DFT results

| compound | space group | system | functional | remark | result |
|---|---|---|---|---|---|
| PSc3 | Pnma, no. 62 | substitutional Hf on the Sc site (HfSc) (3-fold site), 1 out of 24 | r2SCAN-L | - | mean density of states in a window of roughly ±0.4 eV centred on E_F 0.984 states/eV per atom |
| AlCo2Mo | P4/mmm, no. 123 | neutral Mo-site vacancy (VMo), calculated in a cell of 32 atoms | GAM | - | mean density of states in a window of roughly ±0.4 eV centred on E_F 0.807 states/eV per atom |
| CuSb3Ti5 | P63/mcm, no. 193 | - | hybrid DFT (HSE06) | - | mean density of states in a window of roughly ±0.4 eV centred on E_F 0.479 states/eV per atom |
| GeHf2 | I4/mcm, no. 140 | substitutional Sc on the Hf site (ScHf), 1 out of 16 | hybrid DFT (HSE06) | - | mean density of states in a window of roughly ±0.4 eV centred on E_F 0.342 states/eV per atom |
| cobalt(II) selenide (CoSe) | P-3m1, no. 164 | substitutional As on the Se site (AsSe), 1 out of 18 | rVV10 | - | mean density of states in a window of roughly ±0.4 eV centred on E_F 1.060 states/eV per atom |
| IrSn | P-3m1, no. 164 | substitutional Ru on the Ir site (RuIr), 1 out of 18 | GAM | - | mean density of states in a window of roughly ±0.4 eV centred on E_F 0.441 states/eV per atom |
| CrAu2 | I4/mmm | - | OFR2 | - | mean density of states in a window of roughly ±0.4 eV centred on E_F 0.610 states/eV per atom; maximum local spin moment 3.625 μB |
| Co4Ge6Hf | I-42m, no. 121 | substitutional Zn on the Ge site (ZnGe) (site 1 of 2), 1 out of 18 | DFT (r2SCAN) | - | mean density of states in a window of roughly ±0.4 eV centred on E_F 0.474 states/eV per atom |
| Co4Cu3O8Pt | R-3m, no. 166 | - | DFT (r2SCAN) | doubtful | mean density of states in a window of roughly ±0.4 eV centred on E_F 0.214 states/eV per atom |
| Hf3Pd3Zn2 | P63/mcm, no. 193 | substitutional Ni on the Zn site (NiZn), 1 out of 8 | r2SCAN+rVV10 | doubtful: the average over energy may be far from the value at the Fermi level itself, and can even change the other way | mean density of states in a window of roughly ±0.4 eV centred on E_F 0.637 states/eV per atom |
| TaW4 | I4/m, no. 87 | neutral Ta-site vacancy (VTa), calculated in a cell of 25 atoms | HSE12 | - | mean density of states in a window of roughly ±0.4 eV centred on E_F 0.392 states/eV per atom |
| C8Si7W | Pm, no. 6 | substitutional N on the C site (NC) (site 2 of 8), 1 out of 16 | hybrid DFT (HSE06) | - | mean density of states in a window of roughly ±0.4 eV centred on E_F 0.100 states/eV per atom |
| Ti5RuAlC3 | R3m | N substituting for C (site 3 of 3), 1 in 12 | DFT (r2SCAN) | - | mean density of states in a window of roughly ±0.4 eV centred on E_F 0.443 states/eV per atom |
| La3Ru2Sn7 | P2/m, no. 10 | neutral interstitial La (La_i), calculated in a cell of 24 atoms | optB88-vdW | - | mean density of states in a window of roughly ±0.4 eV centred on E_F 0.539 states/eV per atom |
| Al2CoHf | P4/mmm, no. 123 | - | DFT (PBEsol) | - | mean density of states in a window of roughly ±0.4 eV centred on E_F 0.654 states/eV per atom; spin polarization near the Fermi level -1.34 %; maximum local spin moment 0.291 μB |
| InLa3O | R-3m, no. 166 | - | HISS | - | mean density of states in a window of roughly ±0.4 eV centred on E_F 0.521 states/eV per atom |
| β-zirconium monosilicide | Cmcm, no. 63 | substitutional Cd on the Zr site (CdZr), doped with 12.5% cadmium | HSEsol | - | mean density of states in a window of roughly ±0.4 eV centred on E_F 0.306 states/eV per atom |
| AuInZr | P63/mmc, no. 194 | neutral In-site vacancy (VIn), calculated in a cell of 36 atoms | r2SCAN+SOC | - | mean density of states in a window of roughly ±0.4 eV centred on E_F 0.421 states/eV per atom |
| Mo3NbS3Se5 | Cm, no. 8 | - | rev-vdW-DF2 | - | mean density of states in a window of roughly ±0.4 eV centred on E_F 0.346 states/eV per atom |
| Al4CuPt | C2/m, no. 12 | neutral Al-site vacancy (VAl) (next to 1 Cu and 3 Pt), calculated in a cell of 36 atoms | mBEEF | doubtful | mean density of states in a window of roughly ±0.4 eV centred on E_F 0.340 states/eV per atom |
| MoNi4Si9Ti | Cm, no. 8 | substitutional Cu on the Ni site (CuNi) (site 4 of 4), 1 out of 12 | DFT (PBEsol) | - | mean density of states in a window of roughly ±0.4 eV centred on E_F 0.419 states/eV per atom |
| HfIrRhSn | I-4m2, no. 119 | substitutional Fe on the Ir site (FeIr), doped with 20% iron | LDA (VWN) | doubtful: the average over energy may be far from the value at the Fermi level itself, and can even change the other way | mean density of states in a window of roughly ±0.4 eV centred on E_F 0.435 states/eV per atom |
| Zr5NbC6 | C2/m | - | r2SCAN+D3(BJ) | - | mean density of states in a window of roughly ±0.4 eV centred on E_F 0.196 states/eV per atom |
| Zr2MoRh | P4/mmm | - | DFT (PBEsol) | - | mean density of states in a window of roughly ±0.4 eV centred on E_F 0.808 states/eV per atom |